Computed values

r²SCAN predicts that Ti segregated to the Σ11 (113)[1-10] symmetric tilt GB in face-centred cubic Al (1.08 solute atoms per nm²) (remark: this method missed its lab check) has a segregation energy from its most stable site in bulk Al (negative if bound) (most stable site) of -0.08 eV.